| Compound | Space group | System | Method | Energy relative to the unstrained cell [meV/atom] | Mean in-plane stress, positive in tension [GPa] |
|---|---|---|---|---|---|
| MgZn5O6 | P3m1, #156 | (0001) in-plane biaxial strain of +2%, no out-of-plane cell relaxation | CHGNet 0.3.0+D3(BJ) (machine-learned potential) | 8.474 | 5.403 |
| YSc2InN4 | Pmmm, #47 | (100) biaxial strain, ε = +3% | MACE-MPA-0 (machine-learned potential) | 25.98 | 10.30 |